{"formula": "Y2C", "sg": "Fd-3m", "xc": "r2SCAN+rVV10, from the optical spectrum", "plasma energy of the free electrons [eV]": 2.15}
{"formula": "LiSc₂Pb", "sg": "I4/mmm", "xc": "r2SCAN", "energy of formation [eV per atom]": -0.33}
{"formula": "NbBr5", "sg": "P-1", "observed": "NbBr5 (phase not stated): formation enthalpy = -556.4 kJ/mol (298 K)", "xc": "r2SCAN+rVV10", "energy of formation [eV per atom]": -1.01}
{"formula": "NaYCu₂O₄", "sg": "P4/mmm", "xc": "a learned potential, quasi-harmonic to first order, on a structure that the potential relaxed and DFT didn't", "mean linear thermal expansion at 300 K by a learned potential [10⁻⁶/K]": 14.5, "mean Grüneisen parameter at 300 K by a learned potential": 1.32, "thermal pressure coefficient at 300 K by a learned potential [MPa/K]": 3.89, "thermal expansion along a at 300 K by a learned potential [10⁻⁶/K]": 7.6, "thermal expansion along b at 300 K by a learned potential [10⁻⁶/K]": 7.6, "thermal expansion along c at 300 K by a learned potential [10⁻⁶/K]": 28.2}
{"formula": "RbSeO₂F", "sg": "P2₁2₁2₁", "xc": "r2SCAN", "energy of formation [eV per atom]": -1.64}
{"formula": "Bi₂O₃ (bismuth oxide)", "sg": "R32", "observed": "Bi2O3 (P21/c): formation enthalpy = -577 kJ/mol (298 K)", "xc": "r2SCAN", "energy of formation [eV per atom]": -1.10}
{"formula": "TiWP2", "sg": "P63/mmc", "case": "wavelength: 633, thickness: 10", "xc": "PBEsol, from the optical spectrum", "plasma energy of the free electrons [eV]": 2.73}
{"formula": "Li4CuAs2", "sg": "R3m", "xc": "r2SCAN", "density [g/cm³]": 3.80, "energy above competing phases [meV/atom]": 32, "cohesive energy [eV/atom]": 2.90, "states at Fermi level [per eV per atom]": 0.29}
{"formula": "Li₂CaGeO₄ (lithium calcium germanate)", "sg": "I4̄2m", "xc": "r2SCAN", "shear modulus [GPa]": 51, "Young's modulus [GPa]": 130}
{"formula": "SrGa₂O₄ (strontium gallate)", "sg": "Pnma", "xc": "r2SCAN", "hole mass in the heaviest direction [mₑ]": 6.54, "holes' distance to the next band at their edge [eV]": 0.13, "electrons' least distance to the next band, among the states near their edge [eV]": 1.27, "holes' least distance to the next band, among the states near their edge [eV]": 0.00, "distance from the electrons' edge to the other spin's [eV]": 0.00, "distance from the holes' edge to the other spin's [eV]": 0.00}
{"formula": "LiAcTi₂O₆", "sg": "Pmm2", "xc": "the Bethe-Salpeter equation (on r2SCAN's bands)", "binding energy of the lowest singlet exciton by the Bethe-Salpeter equation [eV]": 0.394, "separation of the lowest singlet from the first that isn't dark [meV]": 394, "height of the lowest singlet exciton above the lowest triplet [meV]": 3.7}
{"formula": "K₂Na₃IO₆", "sg": "C2/m", "xc": "r2SCAN+rVV10", "energy of formation [eV per atom]": -1.48}
{"formula": "SbIO₆", "sg": "R3", "xc": "r2SCAN+rVV10", "volume [Å³ per atom]": 13.8}
{"formula": "YPaPoO₆", "sg": "Cmcm", "xc": "r2SCAN, of the electrons alone, at long wavelengths", "refractive index": 2.410, "birefringence": 0.047}
{"formula": "Ca7GeN6", "sg": "Pbcn", "xc": "r2SCAN", "static permittivity": 18.8}
{"formula": "CaHgCl₄", "sg": "P2₁/c", "xc": "r2SCAN+rVV10", "change of the mean refractive index with pressure [10⁻³ per GPa]": 48.78, "largest stress-optic coefficient [per TPa]": 74.52, "largest acousto-optic figure of merit for longitudinal sound [10⁻¹⁵ s³/kg]": 121.61, "largest Brillouin figure n⁷p²/ρv [10⁻⁹ m² s/kg]": 1139}